## K9Sc6Sb7Se24 (space group C2/m, No. 12)
HSE results
calculated energy gap: 1.16 eV